Simulation summary

## InGaZnO<sub>4</sub> in a low-density amorphous state at 5.24 g/cm³, O atom (neighbours Zn at 2.00 Å (which has 5 O), In at 2.04 Å (5 O), In at 2.05 Å (5 O)), defect-free quenched configuration #2, spectral broadening 1 eV, measured ZnO peak used as the energy calibration standard
LAK with a full core hole on r²SCAN geometries results
remark: such values missed their lab check; a learned potential made the glass
X-ray absorption onset E<sub>onset</sub> at the O K edge (0.25 Mb criterion): 531.03 eV
centre of gravity of the oxygen K-edge X-ray absorption spectrum over 528–548 eV: 538.39 eV
O K-edge XAS peak position (1st of 3 peaks): 533.2 eV
O K-edge absorption peak energy (2nd of 3 peaks): 536.7 eV
O K-edge XANES peak position (peak 3 of 3): 541.8 eV